At the LAK on r²SCAN geometries level, the O atom (of those within 4 Å) whose 1s level changes most at an O vacancy (charge +2) in non-crystalline In–Ga–Zn oxide with [In]:[Ga]:[Zn] = 2:3:1 (remark: such values missed their lab check; a learned potential made the glass; some sites include a lasting rearrangement of the glass) shows a mean abs(C_Q) of ¹⁷O over 7 sites of 4.06 MHz, a minimum magnitude of the ¹⁷O quadrupolar coupling constant C_Q over 7 sites of 2.85 MHz, a highest absolute value of C_Q(¹⁷O) across 7 sites of 5.19 MHz and a ¹⁷O C_Q magnitude std. dev. (1σ, 7 sites) of 0.92 MHz.
According to HSE06 on r²SCAN geometries, the O atom (of those within 4 Å) whose 1s level changes most at an O vacancy (charge 0) in non-crystalline In–Ga–Zn oxide with [In]:[Ga]:[Zn] = 3:1:1 (remark: such values missed their lab check; a learned potential made the glass; some sites may ionize in a larger cell; some sites include a lasting rearrangement of the glass) has a mean abs(C_Q) of ¹⁷O over 16 sites of 3.20 MHz, a minimum magnitude of the ¹⁷O quadrupolar coupling constant C_Q over 16 sites of 1.17 MHz, a highest absolute value of C_Q(¹⁷O) across 16 sites of 5.47 MHz, a ¹⁷O C_Q magnitude std. dev. (1σ, 16 sites) of 1.48 MHz, a size of the quadrupole coupling C_Q of ¹⁷O (mean over the 3 sites where it's bonded to 3 In) of 5.10 MHz and a ¹⁷O NMR quadrupolar coupling magnitude abs(C_Q), averaged over the 3 sites with 3 O–In and 1 O–Ga bonds each of 2.52 MHz.
At the r²SCAN level, the O atom (of those within 4 Å) whose 1s level changes most at an O vacancy holding one H (charge +1) in amorphous In-Zn oxide (In:Zn = 5:1) (remark: such values missed their lab check; a learned potential made the glass) shows a mean abs(C_Q) of ¹⁷O over 6 sites of 3.47 MHz, a minimum magnitude of the ¹⁷O quadrupolar coupling constant C_Q over 6 sites of 1.40 MHz, a highest absolute value of C_Q(¹⁷O) across 6 sites of 5.74 MHz and a ¹⁷O C_Q magnitude std. dev. (1σ, 6 sites) of 1.80 MHz.
At the r²SCAN level, the O atom (of those within 4 Å) whose 1s level changes most at an O vacancy holding two H (charge 0) in non-crystalline In–Ga–Zn oxide with [In]:[Ga]:[Zn] = 3:1:2 (remark: such values missed their lab check; a learned potential made the glass; some sites include a lasting rearrangement of the glass) shows a mean abs(C_Q) of ¹⁷O over 5 sites of 3.65 MHz, a minimum magnitude of the ¹⁷O quadrupolar coupling constant C_Q over 5 sites of 1.62 MHz, a highest absolute value of C_Q(¹⁷O) across 5 sites of 6.03 MHz and a ¹⁷O C_Q magnitude std. dev. (1σ, 5 sites) of 1.94 MHz.
At the r²SCAN level, a hydroxyl's O at interstitial H (charge -1; with two electrons trapped on metals) in non-crystalline In–Ga–Zn oxide with [In]:[Ga]:[Zn] = 4:2:3 (remark: such values missed their lab check; a learned potential made the glass; most sites may ionize in a larger cell; some sites include a lasting rearrangement of the glass; most sites are probably less stable than at charge +1) shows a ¹⁷O NMR quadrupolar coupling magnitude abs(C_Q), averaged over the 5 sites with 2 O–In and 1 O–Zn bonds each of 5.11 MHz, a size of the quadrupole coupling C_Q of ¹⁷O (mean over the 3 sites where it's bonded to 3 In) of 5.12 MHz and a ¹⁷O NMR quadrupolar coupling magnitude abs(C_Q), averaged over the 4 sites with 1 O–In and 2 O–Zn bonds each of 5.22 MHz.
At the r²SCAN level, a hydroxyl's O at interstitial H (charge +1) in amorphous InGaZnO$_4$ cooled from the melt at 270 K/ps (remark: such values missed their lab check; a learned potential made the glass; some sites include a lasting rearrangement of the glass) shows a size of the quadrupole coupling C_Q of ¹⁷O (mean over the 6 sites where it's bonded to 1 In, 1 Ga and 1 Zn) of 5.12 MHz and a ¹⁷O NMR quadrupolar coupling magnitude abs(C_Q), averaged over the 5 sites with 1 O–In and 2 O–Zn bonds each of 5.34 MHz.
At the HSE06 on r²SCAN geometries level, a hydroxyl's O at interstitial H (charge +1) in amorphous oxide of In and Ga in the atomic ratio 1:1 (remark: such values missed their lab check; a learned potential made the glass; some sites include a lasting rearrangement of the glass) shows a mean abs(C_Q) of ¹⁷O over 16 sites of 5.60 MHz, a minimum magnitude of the ¹⁷O quadrupolar coupling constant C_Q over 16 sites of 3.46 MHz, a highest absolute value of C_Q(¹⁷O) across 16 sites of 6.95 MHz, a ¹⁷O C_Q magnitude std. dev. (1σ, 16 sites) of 0.89 MHz, a size of the quadrupole coupling C_Q of ¹⁷O (mean over the 3 sites where it's bonded to 2 In) of 5.81 MHz and a ¹⁷O NMR quadrupolar coupling magnitude abs(C_Q), averaged over the 5 sites with 2 O–In and 1 O–Ga bonds each of 5.70 MHz.
According to LAK on r²SCAN geometries, the O atom (of those within 4 Å) whose 1s level changes most at an O vacancy (charge 0) in non-crystalline In–Ga–Zn oxide with [In]:[Ga]:[Zn] = 1:1:4 (remark: such values missed their lab check; a learned potential made the glass; some sites may ionize in a larger cell; some sites include a lasting rearrangement of the glass) has a mean abs(C_Q) of ¹⁷O over 16 sites of 2.86 MHz, a minimum magnitude of the ¹⁷O quadrupolar coupling constant C_Q over 16 sites of 1.14 MHz, a highest absolute value of C_Q(¹⁷O) across 16 sites of 5.11 MHz, a ¹⁷O C_Q magnitude std. dev. (1σ, 16 sites) of 1.15 MHz, a ¹⁷O NMR quadrupolar coupling magnitude abs(C_Q), averaged over the 4 sites with 1 O–Ga and 3 O–Zn bonds each of 2.08 MHz and a size of the quadrupole coupling C_Q of ¹⁷O (mean over the 4 sites where it's bonded to 4 Zn) of 2.05 MHz.
At the HSE06 on r²SCAN geometries level, the O atom (of those within 4 Å) whose 1s level changes most at interstitial H (charge -1) in amorphous oxide of In and Ga in the atomic ratio 3:1 (remark: such values missed their lab check; a learned potential made the glass; some sites aren't minima in HSE06; some sites include a lasting rearrangement of the glass; most sites probably have a lower form) shows a size of the quadrupole coupling C_Q of ¹⁷O (mean over the 4 sites where it's bonded to 4 In) of 2.86 MHz.
According to HSE06 on r²SCAN geometries, the O atom (of those within 4 Å) whose 1s level changes most at an O vacancy (charge 0) in non-crystalline In–Ga–Zn oxide with [In]:[Ga]:[Zn] = 2:1:1 (remark: such values missed their lab check; a learned potential made the glass; some sites may ionize in a larger cell; some sites include a lasting rearrangement of the glass) has a ¹⁷O NMR quadrupolar coupling magnitude abs(C_Q), averaged over the 4 sites with 2 O–In and 1 O–Zn bonds each of 4.74 MHz.
At the HSE06 on r²SCAN geometries level, a hydroxyl's O at interstitial H (charge -1; with two electrons trapped on metals) in non-crystalline In–Ga–Zn oxide with [In]:[Ga]:[Zn] = 5:1:6 (remark: such values missed their lab check; a learned potential made the glass; most sites may ionize in a larger cell; some sites aren't minima in HSE06; most sites include a lasting rearrangement of the glass; most sites are probably less stable than at charge +1) shows a ¹⁷O NMR quadrupolar coupling magnitude abs(C_Q), averaged over the 4 sites with 1 O–In and 2 O–Zn bonds each of 5.16 MHz.
According to HSE06 on r²SCAN geometries, a hydroxyl's O at an O vacancy holding two H (charge +2) in amorphous oxide of In and Zn in the atomic ratio 1:1 (remark: such values missed their lab check; a learned potential made the glass; some sites aren't minima in HSE06) has a mean abs(C_Q) of ¹⁷O over 4 sites of 5.07 MHz, a minimum magnitude of the ¹⁷O quadrupolar coupling constant C_Q over 4 sites of 4.04 MHz, a highest absolute value of C_Q(¹⁷O) across 4 sites of 5.85 MHz and a ¹⁷O C_Q magnitude std. dev. (1σ, 4 sites) of 0.82 MHz.
According to HSE06 on r²SCAN geometries, the O atom (of those within 4 Å) whose 1s level changes most at an O vacancy holding one H (charge +1) in non-crystalline In–Ga–Zn oxide with [In]:[Ga]:[Zn] = 1:3:2 (remark: such values missed their lab check; a learned potential made the glass) has a mean abs(C_Q) of ¹⁷O over 17 sites of 4.17 MHz, a minimum magnitude of the ¹⁷O quadrupolar coupling constant C_Q over 17 sites of 1.38 MHz, a highest absolute value of C_Q(¹⁷O) across 17 sites of 6.61 MHz, a ¹⁷O C_Q magnitude std. dev. (1σ, 17 sites) of 1.55 MHz, a ¹⁷O NMR quadrupolar coupling magnitude abs(C_Q), averaged over the 5 sites with 2 O–Ga and 1 O–Zn bonds each of 5.11 MHz and a size of the quadrupole coupling C_Q of ¹⁷O (mean over the 3 sites where it's bonded to 3 Ga) of 5.18 MHz.
According to LAK on r²SCAN geometries, the O atom (of those within 4 Å) whose 1s level changes most at interstitial H (charge -1) in non-crystalline In–Ga–Zn oxide with [In]:[Ga]:[Zn] = 2:1:2 (remark: such values missed their lab check; a learned potential made the glass; some sites aren't minima in HSE06; some sites include a lasting rearrangement of the glass; most sites probably have a lower form) has a mean abs(C_Q) of ¹⁷O over 16 sites of 3.30 MHz, a minimum magnitude of the ¹⁷O quadrupolar coupling constant C_Q over 16 sites of 1.88 MHz, a highest absolute value of C_Q(¹⁷O) across 16 sites of 5.15 MHz, a ¹⁷O C_Q magnitude std. dev. (1σ, 16 sites) of 0.90 MHz, a size of the quadrupole coupling C_Q of ¹⁷O (mean over the 3 sites where it's bonded to 3 In) of 4.58 MHz and a size of the quadrupole coupling C_Q of ¹⁷O (mean over the 3 sites where it's bonded to 1 In, 1 Ga and 1 Zn) of 3.68 MHz.
At the LAK on r²SCAN geometries level, a hydroxyl's O at interstitial H (charge -1; with two electrons trapped on metals) in amorphous Ga-Zn oxide (Ga:Zn = 2:1) (remark: such values missed their lab check; a learned potential made the glass; most sites include a lasting rearrangement of the glass; most sites are probably less stable than at charge +1) shows a mean abs(C_Q) of ¹⁷O over 6 sites of 5.21 MHz, a minimum magnitude of the ¹⁷O quadrupolar coupling constant C_Q over 6 sites of 3.19 MHz, a highest absolute value of C_Q(¹⁷O) across 6 sites of 6.59 MHz and a ¹⁷O C_Q magnitude std. dev. (1σ, 6 sites) of 1.41 MHz.
According to r²SCAN, the O atom (of those within 4 Å) whose 1s level changes most at an O vacancy holding one H (charge +1) in non-crystalline In–Ga–Zn oxide with [In]:[Ga]:[Zn] = 1:1:2 (remark: such values missed their lab check; a learned potential made the glass; some sites include a lasting rearrangement of the glass) has a mean abs(C_Q) of ¹⁷O over 17 sites of 3.66 MHz, a minimum magnitude of the ¹⁷O quadrupolar coupling constant C_Q over 17 sites of 1.75 MHz, a highest absolute value of C_Q(¹⁷O) across 17 sites of 5.98 MHz and a ¹⁷O C_Q magnitude std. dev. (1σ, 17 sites) of 1.37 MHz.